Computed values

We ran revPBE+D3 on CeRu4P12 in Im-3 and found that its volume is 14.8 Å³/atom. In the lab, SrF2 (Fm-3m) shows a refractive index of 1.442 (at 589 nm, 298 K). When cubic SrF$_2$ is calculated with revPBE (remark: of the electrons alone, at long wavelengths), the refractive index is 1.47 and the birefringence is 0.000.